Computed values

At the PET-OMat-S (machine-learned potential) level, Sn3Ge2 in P4/mbm shows a softest optical mode frequency at q = 0 (negative if unstable) of 24.86 cm⁻¹.
According to GGA-PBEsol, CuYLaS4 in I4mm (at 10 GPa) has a mean atomic volume of 18 Å^3/atom.
According to GGA-PBE, HfSn3O8 in Pm (+0.8% uniaxial strain along [100]) has a longest center-to-vertex distance in the O coordination polyhedron of 2.156 Å and an average Poisson strain of -0.040 %.
At the LDA (VWN) level, Fe4N in Pm-3m (+0.5% uniaxial strain along [001]) shows a calculated bandgap of 0.0 eV.
According to GGA-PBE, HfSiO4 in I41/amd (+3.6% uniaxial strain along [100], other dimensions held) has an orientationally averaged effective hole mass (harmonic average) of 2.364 m₀, a strain energy of 15.57 meV atom⁻¹ and a σ (uniaxial, tension positive) of 11.68 GPa.
At the SevenNet-0 (machine-learned potential) level, Mo2TaTi in Imm2 shows a bulk elastic modulus of 207 GPa.
At the DFT-LDA level, AgAuCuBi in P3m1 shows a density of states within about 0.2 eV of the Fermi energy of 0.361 states/eV per atom.
According to EAM (force field), Pd6MoZr in Pmm2 has a polycrystalline shear modulus in the Voigt-Reuss-Hill approximation of 27.58 GPa and an isotropic Young's modulus in the Voigt–Reuss–Hill (VRH) scheme of 78.22 GPa.
According to rVV10, Hf3VS8 in P-3m1 (-2% biaxial strain in the (0001) plane) has a calculated bandgap of 0.0 eV.
At the PET-OMAD-S (machine-learned potential) level, PdPtSbPb in P3m1 shows a bulk elastic modulus of 110 GPa.
According to GGA-PBE, CuGaInO4 in R3m has an E_form of -1.3 eV per atom.
According to GGA-PBE, Rb3As5O9 in P31m has a mean atomic volume of 22 Å^3/atom.